DFT results

With r²SCAN, we obtain for orthorhombic intermetallic RuOs2Ir [Amm2] an E_f of 0.0 eV per atom.
With r²SCAN+rVV10, we obtain for Ge2BN3Cl2 [P321] (no spin) an E_f of -0.8 eV per atom.
Calculations on Hf2FeP [P21/m] with r²SCAN yield a cell volume per atom of 16 Å³/atom.
Calculations on monoclinic Tl2TeO6 [P2/c] with r²SCAN+rVV10 yield an E_f of -1.0 eV per atom.
Calculations on a (0001)-oriented surface of trigonal bismuth ruthenium oxide BiRu3O9 [P3c1] with r²SCAN+rVV10 (remark: may be polar) yield a γ_surf of 1.1 J m-2.
Calculations on rhombohedral Cs3Li2Al3TiF18 [R3m] with HSE06 yield a calculated energy gap of 7.1 eV.
With r²SCAN+U, we obtain for a (130)-oriented surface of orthorhombic manganese iron fluoride Mn2Fe3F13 [Cmmm] (remark: perhaps lowered by a distortion) a γ_surf of 0.6 J m-2.
With r²SCAN+rVV10, we obtain for orthorhombic lithium tin telluride Li2SnTe3 [Cmc2_1] an E_f of -0.7 eV per atom.
Calculations on MgAl3O [P3m1] with r²SCAN yield an E_f of -1.1 eV per atom.
With r²SCAN+rVV10, we obtain for tetragonal yttrium copper magnesium sulfide Y2Cu2MgS5 [I4/mmm] a density of 4.06 g/cm3, an energy above the convex hull of competing phases of 110 meV/atom, an energy of cohesion of 4.95 eV per atom and a density of states at the Fermi energy of 0.31 per eV per atom.
Calculations on orthorhombic intermetallic WGa9 [Cmme] with r²SCAN yield a density of 6.67 g/cm3, an energy above the convex hull of competing phases of 61 meV/atom, an energy of cohesion of 3.34 eV per atom and a density of states at the Fermi energy of 0.23 per eV per atom.
Calculations on orthorhombic CoAlBO4 [Pnma] (element: Co) with PBEsol+U+V (U and V by linear response) yield a largest atomic magnetic moment from PBEsol+U+V of 2.62 Bohr magnetons.
Calculations on the (001) surface of Fe2Al2Ge [I4/mmm] with r²SCAN yield a workfunction of 3.3 eV.
Calculations on monoclinic copper magnesium aluminum telluride CuMgAlTe3 [Cc] with r²SCAN+rVV10 yield an E_f of -0.6 eV per atom.
With r²SCAN, we obtain for hexagonal BaYO(BO3) [P-6m2] a net magnetic moment μ of 0.0 μB/atom.
Calculations on AgCuFeO2ClF [P4/nmm] with r²SCAN+U yield a density of 5.25 g/cm3 and an energy above the convex hull of competing phases of 110 meV/atom.
Calculations on tetragonal lanthanum magnesium nitride La2Mg3N4 [I4/mmm] with r²SCAN yield a calculated energy gap of 0.0 eV.
With r²SCAN, we obtain for triclinic copper zirconium oxide Cu2Zr2O5 [P-1] an E_f of -2.6 eV per atom.
With r²SCAN, we obtain for triclinic AgGaSiO5 [P1] a largest atom-resolved magnetic moment of 0.58 Bohr magnetons and a saturation magnetization of 0.00 T.
With r²SCAN, we obtain for tetragonal vanadium manganese carbide V2Mn2C [P4/nmm] a modulus of rigidity (G) of 104 GPa and a Young's modulus E of 244 GPa.
With r²SCAN, we obtain for monoclinic cobalt nickel boride Co2Ni4B [P2_1/c] (remark: the magnetic order is undecided) a largest atom-resolved magnetic moment of 2.00 Bohr magnetons, a saturation magnetization of 0.79 T, an absolute value of the spin polarization at EF of 46 % and an energy gain of the FM state over the most stable alternative spin configuration of 0.0 meV per magnetic atom.
With r²SCAN+rVV10, we obtain for monoclinic IrO(AsO4) [C2/c] a density of 6.56 g/cm3, an energy above the convex hull of competing phases of 82 meV/atom, an energy of cohesion of 4.53 eV per atom and a density of states at the Fermi energy of 0.17 per eV per atom.
With r²SCAN+U+rVV10, we obtain for triclinic MnInO(AsO4) [P-1] a cell volume per atom of 13 Å³/atom.
With r²SCAN, we obtain for monoclinic lanthanum aluminum technetium oxide LaAlTcO5 [C2/c] an E_f of -2.9 eV per atom.